{"compound": "orthorhombic F3FrOV", "space_group": "Pbam", "method": "r²SCAN+U", "avg. Bader vol. (Fr) [Å3]": 37.9, "avg. Bader vol. (V) [Å3]": 7.2, "avg. Bader vol. (O) [Å3]": 18.2, "avg. Bader vol. (F) [Å3]": 14.4}
{"compound": "orthorhombic GaMn3V2", "space_group": "Cmmm", "method": "r2SCAN meta-GGA", "avg. Bader vol. (V) [Å3]": 11.9, "avg. Bader vol. (Mn) [Å3]": 14.1, "avg. Bader vol. (Ga) [Å3]": 15.8}
{"compound": "tetragonal Al2Sc2Zn", "space_group": "P4/mbm", "method": "r2SCAN meta-GGA", "avg. Bader vol. (Sc) [Å3]": 13.0, "avg. Bader vol. (Zn) [Å3]": 26.6, "avg. Bader vol. (Al) [Å3]": 21.2}
{"compound": "monoclinic NiSn3Y2", "space_group": "Cm", "method": "r2SCAN meta-GGA", "avg. Bader vol. (Y) [Å3]": 17.3, "avg. Bader vol. (Ni) [Å3]": 18.5, "avg. Bader vol. (Sn) [Å3]": 28.7}